GaP (F-43m) with Si on 1.56% of the Ga sites (3.9×10²⁰ cm⁻³), periodic array of neutral dopants, at the undoped r2SCAN lattice by r2SCAN (remark: not checked against measurements) → spin-orbit correction to the Fermi energy measured from the conduction band minimum of the undoped host with rigid bands at the same electron density 0.000 eV
α-Ga2O3 (R-3c) with Si on 3.12% of the Ga sites (1.3×10²¹ cm⁻³), periodic array of neutral dopants, at the undoped r2SCAN lattice by r2SCAN (remark: not checked against measurements) → spin-orbit correction to the Fermi energy measured from the conduction band minimum of the undoped host with rigid bands at the same electron density 0.000 eV
GaAlAs$_{2}$ (P-4m2) with a substitutional Zn concentration of 6.8×10²⁰/cm³ (6.25% of Al lattice sites), chemically ordered alloy, periodic neutral impurities, r2SCAN lattice of the undoped host by r2SCAN (remark: not checked against measurements) → change in the Fermi level's distance below the VBM on including SOC (rigid bands of the undoped host holding as many holes) 0.087 eV
Fd-3m diamond containing 2.8×10²¹ cm⁻³ of substitutional Sb (1.56% of all C sites), periodically doped with neutral impurities, r2SCAN cell parameters from before doping by r2SCAN (remark: not checked against measurements) → spin-orbit correction to the Fermi energy measured from the conduction band minimum of the undoped host with rigid bands at the same electron density 0.000 eV